{"compound": "B2AlAsSb2", "space_group": "P3m1", "method": "HSEsol", "calculated band gap Eg [eV]": 1.19}
{"compound": "Hg-1223 (HgBa2Ca2Cu3O8)", "system": "+0.5% (001) biaxial strain", "method": "DFT (PBE)", "cell volume per atom [Å^3/atom]": 15.6}
{"compound": "Pb3ZrTi2O9", "space_group": "P4mm", "method": "DFT (PBE)", "C13 [GPa]": 51.28, "C33 [GPa]": 37.61, "C44 [GPa]": 27.22}
{"compound": "zinc telluride", "space_group": "P6_3mc", "experiment": "ZnTe (zincblende, F-43m): hole mass = 0.65 m_e", "method": "DFT (r2SCAN)", "hole effective mass (harmonic mean over directions) [m_0]": 0.248}